DFT results

OFR2 predicts that monoclinic Ag<sub>4</sub>SrPbO<sub>4</sub> [C2, no. 5] (remark: doubtful: the cell and its end members may not have kept one structure) has an E<sub>mix</sub> (ref. Ag<sub>2</sub>PbO<sub>2</sub> and Ag<sub>2</sub>SrO<sub>2</sub>, both C2/c) of 3.148 meV per atom.